intermetallic ScZr₂Ru₄Bi(110) surface [#139]; r2SCAN+rVV10; specific surface energy 2.11 J/m²
intermetallic Li₂PtAl₂ [#139]; r2SCAN meta-GGA; formation energy from the elements -0.50 eV atom⁻¹
strontium iridium oxide (Sr₄IrO₆) [#167]; r2SCAN+rVV10, with faces that a learned potential relaxed and DFT didn't; E_f (5 nm NP, from slabs relaxed by MLIP, not DFT) -2.427 eV atom⁻¹
Sr6Si2O9Te [Fm-3m]; HSE06 with spin-orbit coupling where it matters, at 300 K; electron density-of-states effective mass (HSE06) 0.45 m₀
intermetallic Hf₁₂Re₅Os₄Au₅ [#12]; r2SCAN meta-GGA; mass density 16.94 g/cc; decomposition energy (negative if stable) 260 meV per atom; cohesive energy 6.64 eV atom⁻¹; D(E_F) 0.57 per eV per atom
LaSr₁₂Ba₄AsS₁₆ [#2]; r2SCAN+rVV10; decomposition energy (negative if stable) 32 meV per atom; cohesive energy 5.02 eV atom⁻¹
intermetallic CuInPb₂ [#63]; r2SCAN meta-GGA; shear modulus of elasticity 13 GPa; elastic modulus (E) 36 GPa
intermetallic TaZn₂Al(110) surface [#123]; r2SCAN meta-GGA; specific surface energy 2.09 J/m²
iridium lead tin germanide (Ir₂PbSn₃Ge₂) [#4], (100) facet; RPBE; ΔE_ads(CH₃) at the RPBE level 1.03 eV
Ba₂CeO₈ [#121]; r2SCAN meta-GGA; formation energy from the elements -1.96 eV atom⁻¹
Na4Ag2SnCl8 [I4/mmm]; r2SCAN+rVV10; formation energy from the elements -1.54 eV atom⁻¹
rhenium ruthenium nitride (Re₅RuN₂) [#25], rich: N; r2SCAN meta-GGA; surface energy γ of the lowest-energy face in its most stable termination at the nitrogen-rich limit 1.03 J/m²; work function Φ for the most stable facet and termination at the N-rich limit 6.34 eV